crystal  symmetry  method  r2SCAN k-linear spin-splitting coefficient at the VBM [eV Å]  valence-band-edge valley splitting calculated with r²SCAN [meV]
rhombohedral BiInSe<sub>3</sub>  R3m  r2SCAN with spin-orbit coupling  1.00  0.000